DFT results

We ran r2SCAN+U on monoclinic MnPuO4(OH)2 [Cm] and found that its Mn magnetic moment is 3.24 μ_B and its Pu magnetic moment is 1.24 μ_B.
We ran r²SCAN on tetragonal Li2CaPaF8 [I-4] and found that its Pa magnetic moment is 0.82 μ_B.
We ran r²SCAN on rhombohedral Sc3Mn2Co7 [R-3m] and found that its Mn magnetic moment is 3.29 μ_B.
When monoclinic Na2Ca3PuS6 [C2/m] is calculated with r²SCAN, the Pu magnetic moment is 4.01 μ_B.
We ran r²SCAN on monoclinic FeNi5 [C2/m] and found that its Fe magnetic moment is 3.04 μ_B.
When C13H14CoN2O8S2 [P-1] is calculated with r2SCAN+rVV10, the Co magnetic moment is 2.60 μ_B.
We ran r²SCAN on tetragonal Ni4Rh5 [I4/mmm] and found that its Ni magnetic moment is 0.96 μ_B.
When cubic Cu6CoO8 [Fm-3m] is calculated with r2SCAN+U, the Cu magnetic moment is 0.47 μ_B, the Co magnetic moment is -2.60 μ_B and the O magnetic moment is 0.10 μ_B.
When BaY3Ru [P63/mmc] is calculated with r²SCAN, the Ba magnetic moment is 0.05 μ_B, the Y magnetic moment is 0.04 μ_B and the Ru magnetic moment is -0.04 μ_B.
We ran r²SCAN on orthorhombic LaIn2 [Imma] and found that its La magnetic moment is 0.16 μ_B.
We ran r²SCAN on rhombohedral Zr2CoZn3 [R-3m] and found that its Zr magnetic moment is 0.56 μ_B and its Co magnetic moment is -1.73 μ_B.
When La5Pb3I [P63/mcm] is calculated with r²SCAN, the Pb magnetic moment is -0.07 μ_B.
We ran r2SCAN+rVV10 on monoclinic Rb3CmAt6 [C2] and found that its Cm local moment m_Cm is 6.87 μ_B.
We ran r2SCAN+rVV10 on La8GaBi5 [I-4] and found that its Ga magnetic moment is -0.07 μ_B.
We ran r²SCAN on trigonal LaAlNpO6 [P-31c] and found that its Np magnetic moment is 1.02 μ_B and its O magnetic moment is -0.04 μ_B.
We ran r²SCAN on orthorhombic VCrNiPt [Pmmm] and found that its V magnetic moment is -1.36 μ_B, its Cr magnetic moment is 2.65 μ_B, its Ni magnetic moment is 0.15 μ_B and its Pt magnetic moment is 0.06 μ_B.
We ran r²SCAN on tetragonal Y5Fe2Cu [I4/mcm] and found that its Fe magnetic moment is 2.44 μ_B and its Cu magnetic moment is -0.06 μ_B.
We ran r²SCAN on K4BaPu3O12 [Im-3m] and found that its Pu magnetic moment is 1.90 μ_B.
We ran r²SCAN on monoclinic Na2AuF6 [P21/c] and found that its Au magnetic moment is 0.39 μ_B.
When Ag2MnAsS4 [I-4] is calculated with r²SCAN, the Mn magnetic moment is 3.98 μ_B, the As magnetic moment is -0.05 μ_B and the S magnetic moment is -0.08 μ_B.
We ran r2SCAN+U on Tl2HgUI6 [P1] and found that its U magnetic moment is 2.06 μ_B.
We ran r²SCAN on orthorhombic WMnB [Pnma] and found that its W magnetic moment is -0.06 μ_B, its Mn magnetic moment is 1.92 μ_B and its B magnetic moment is -0.06 μ_B.
When orthorhombic RbLiNpO3 [Cmcm] is calculated with r²SCAN, the Np magnetic moment is 2.62 μ_B.
We ran r²SCAN on orthorhombic Li2AmO3 [Cmmm] and found that its Am magnetic moment is 4.70 μ_B.